Calculated properties

We ran r2SCAN on Eu3GdAl8 [R3m, #160] and found that its energy of formation is -0.47 eV/atom.
When CrPd6Pt2 [P-1, #2] is calculated with r2SCAN, the energy of formation is -0.12 eV/atom.
When Tl3HgZn2F9 [P-3m1, #164] is calculated with r2SCAN, the energy of formation is -2.15 eV/atom.
We ran r2SCAN+rVV10 on Zr3VTe8 [C2/m] and found that its energy of formation is -0.87 eV/atom.
We ran r2SCAN+rVV10 on Rb2AgCaI5 [Cmc2_1, #36] and found that its energy of formation is -1.46 eV/atom.
We ran r2SCAN+U on Mn3Fe(PO4)4 [Cm, #8] and found that its energy of formation is -2.29 eV/atom.
When V4InSnC2 [P-6m2] is calculated with r2SCAN, the energy of formation is -0.40 eV/atom.
We ran r2SCAN on SrZnCr2O8 [R-3, #148] and found that its energy of formation is -2.11 eV/atom.